First-principles data

1. Rh9Te16 (P2/m): r2SCAN+rVV10 volume 23 Å³ per atom